Calculated properties

trigonal Ti2CdBa3O8 (P-3m1, trigonal) by r2SCAN → me* in the ab plane 0.63 m_e, electron effective mass along c 0.86 m_e
triclinic tungsten sulfide tetrachloride (P-1, triclinic) by r2SCAN+U+rVV10 → electron effective mass along a direction 12° from [001] 3.3 m_e, electron effective mass along an axis tilted 11 degrees from [1−10] 5.8 m_e, electron effective mass along an axis tilted 16 degrees from [11−1] 17 m_e
orthorhombic ZnYRbSe3 (Cmcm, orthorhombic) by r2SCAN+rVV10 → electron effective mass me* along the a direction 0.30 m_e, electron effective mass along c 1.1 m_e, electron m* (∥ b) 1.5 m_e
lizardite-1T (Mg3Si2O9H4) by r2SCAN+rVV10 → me* in the ab plane 0.49 m_e, electron effective mass along c 0.60 m_e
C16H28N2O4 (P-1) by r2SCAN+rVV10 → effective electron mass along a direction 7° from [010] 20 m_e, electron mass 10° off the a-axis 46 m_e
monoclinic Ce2LaLi3S6 (C2/m, monoclinic) by r2SCAN → electron effective mass perpendicular to the ab plane 0.67 m_e, electron effective mass me* along the a direction 0.96 m_e, electron m* (∥ b) 0.96 m_e
triclinic LiGaPO4F (P-1, triclinic) by r2SCAN → effective electron mass at 17° to the b* axis 0.48 m_e, electron effective mass along an axis tilted 19 degrees from [1−11] 0.54 m_e, electron mass 15° off the a-axis 0.58 m_e
monoclinic Mn(NH2SO3)2·4H2O (P21/c, monoclinic) by r2SCAN+U+rVV10 → electron effective mass along a direction 15° from [001] 0.50 m_e, effective electron mass m*e (⊥ to that direction) 0.51 m_e
RbNiH3 (P63/mmc) by r2SCAN → me* in the ab plane 3.4 m_e, electron effective mass along c 0.33 m_e
C8H4N4S2 (P21/c) by r2SCAN+rVV10 → electron m* (∥ b) 1.4 m_e, conduction-band effective mass along the bc-plane normal 1.8 m_e, electron effective mass along c 4.6 m_e
Ca2SiS8O28 (P21/c) by r2SCAN → electron mass 22° off the a-axis 0.75 m_e, electron m* (∥ b) 0.79 m_e, electron effective mass along an axis tilted 15 degrees from [101] 0.81 m_e
ICl (P21/c) by r2SCAN+rVV10 → electron m* (∥ b) 0.51 m_e, electron effective mass along an axis tilted 18 degrees from [10−1] 0.52 m_e, me* (21° from c*) 20 m_e
trigonal Tl4As2O7 (P-3m1, trigonal) by r2SCAN → me* in the ab plane 0.44 m_e, electron effective mass along c 0.53 m_e
Zr2ON2 (P1) by r2SCAN → electron effective mass along an axis tilted 4 degrees from [101] 0.63 m_e, effective electron mass at 21° to the b* axis 0.79 m_e, electron effective mass along an axis tilted 16 degrees from [11−1] 0.82 m_e
ZnP (Pbca) by r2SCAN → electron m* (∥ b) 0.28 m_e, electron effective mass along c 0.32 m_e, electron effective mass me* along the a direction 0.36 m_e
rhombohedral Pt2KTe3 (R-3m, rhombohedral) by r2SCAN+rVV10 → me* in the ab plane 0.25 m_e, electron effective mass along c 0.32 m_e
KCdIrCl6 (P312) by r2SCAN+rVV10 → me* in the ab plane 5.3 m_e, electron effective mass along c 2.6 m_e
triclinic V4O7F5 (P1, triclinic) by r2SCAN+U → electron m* (∥ b) 0.97 m_e
hexagonal barium rhenium hydride (P63/mmc, hexagonal) by r2SCAN → me* in the ab plane 2.2 m_e, electron effective mass along c 0.88 m_e
BaPbNiF6 (P3) by r2SCAN+U → me* in the ab plane 7.5 m_e, electron effective mass along c 3.9 m_e
monoclinic C9H6N2O3 (P21/c, monoclinic) by r2SCAN+rVV10 → electron effective mass at 17° from the normal to the bc plane 12 m_e, electron m* (∥ b) 23 m_e
monoclinic MgTeO4 (P2/c, monoclinic) by r2SCAN → electron m* (∥ b) 0.36 m_e, me* (29° from c*) 0.38 m_e, electron mass 29° off the a-axis 0.48 m_e
monoclinic Mn4MgO8 (Pc, monoclinic) by r2SCAN+U → electron m* (∥ b) 1.1 m_e, electron effective mass along a direction 9° from [001] 1.2 m_e, electron effective mass at 9° from the normal to the bc plane 1.4 m_e
monoclinic zirconium(IV) chloride (P2/c, monoclinic) by r2SCAN+rVV10 → electron effective mass along c 3.1 m_e, electron m* (∥ b) 5.5 m_e, conduction-band effective mass along the bc-plane normal 6.3 m_e
monoclinic C14H20N2NaO2P (Cc, monoclinic) by r2SCAN+rVV10 → electron effective mass me* along the a direction 1.4 m_e, electron m* (∥ b) 4.8 m_e, electron effective mass perpendicular to the ab plane 32 m_e
rhombohedral Mn2MgCs3Cl9 (R3m, rhombohedral) by r2SCAN+U+rVV10 → me* in the ab plane 11 m_e
trigonal Nb3TeI4Cl3 (P3m1, trigonal) by r2SCAN+rVV10 → me* in the ab plane 3.6 m_e, electron effective mass along c 1.4 m_e
rhombohedral Np3URb3Se8 (R-3m, rhombohedral) by r2SCAN+rVV10 → me* in the ab plane 3.5 m_e
orthorhombic SrRb2CsCl5 (Immm, orthorhombic) by r2SCAN+rVV10 → electron effective mass me* along the a direction 0.46 m_e, electron effective mass along c 0.47 m_e, electron m* (∥ b) 0.50 m_e
orthorhombic V3O5F (Pmn21, orthorhombic) by r2SCAN+U → electron effective mass along c 1.7 m_e, electron effective mass me* along the a direction 4.3 m_e, electron m* (∥ b) 37 m_e
orthorhombic Cu2LaBa2TlO7 (Pmm2, orthorhombic) by r2SCAN → electron effective mass me* along the a direction 0.61 m_e, electron effective mass along c 0.66 m_e
triclinic MnLiP4O12 (P1, triclinic) by r2SCAN+U → conduction-band effective mass along the [110] axis 3.2 m_e